a Ge DB (back bonds: 2 Ge, 1 O) + Cl near the Al2O3/Ge(001) interface (in the germanium layer, 0.2 Å away from interface 2 with Al2O3, bottom (001) face) was studied in HISS (remark: one site in one model; the site was built around H, so may be tight; a lower structure may be missing; not checked against measurements), where its energy of passivation with Cl2 molecules as the source or sink of atoms (EF midway between the Ge VBM and CBM, negative if exothermic) equals -0.74 eV and its reaction energy ΔE of defect + HCl → passivated defect + 1/2 H2 (Fermi level at Ge midgap, negative when exothermic) equals 0.28 eV.